Simulation summary

[r2SCAN meta-GGA] an extra C atom in amorphous WN, in one cell, at the most stable site, with nearby atoms W 2.04, W 2.11, W 2.17, W 2.23, W 2.25, W 2.31 Å away (remark: a most stable site has a host atom moved to another place, and a lower one may have been missed; a learned potential made the glass): lowest of the three normal-mode frequencies of carbon in a rigid host = 426 cm⁻¹, C vibrational frequency (host atoms fixed, middle of three modes) = 573 cm⁻¹, highest of the three C vibrational frequencies with host atoms fixed = 769 cm⁻¹
[rev-vdW-DF2] interstitial C in the subsurface of Ni/Si-terminated NiSi(010), with b < a < c, C loading of 1.7 atoms/nm², energetically preferred site 2.15 to 4.3 Å deep (remark: metastable, as a structure with a displaced host atom lies lower): lowest of the three C normal-mode frequencies in a rigid host = 497 cm⁻¹, middle of the three vibrational frequencies of C (host atoms fixed) = 584 cm⁻¹, highest of the three vibrational frequencies of C (host atoms fixed) = 692 cm⁻¹